With HSE06 on r2SCAN geometries, we obtain for a Ga atom (bonded to 5 O at 1.84 to 2.11 Å) in Ga$_2$O$_3$ (amorphous) (undefected host, quenched structure no. 7) (remark: such values missed their lab check; a learned potential made the glass) a quadrupole coupling C_Q of ⁷¹Ga of -29.7 MHz.